HfZrO4 in Pc, vacancy of O next to a vacancy of O, an ordered alloy, in its lowest form at each charge by r²SCAN (remark: not checked against measurements) → relaxation volume for q = -2, EF at the VBM 0.2 Å3, defect relaxation volume in charge state -2 at EF = E_CBM -4.0 Å3, biaxial strain coefficient of the formation energy ((001) plane, tensile strain positive) in charge state -2, Fermi energy at the valence-band maximum 45 meV/%, strain coefficient of the formation energy for uniaxial stress along [100], tension positive, charge state q = -2, EF = VBM 93 meV/%
beta-Ga2O3, N at an interstitial site, lowest-energy state along the hop path by HSE06 (remark: a rival form or path lies close; not checked against measurements) → relaxation volume for q = +3, EF at the VBM 11.2 Å3, defect relaxation volume in charge state +3 at EF = E_CBM 33.4 Å3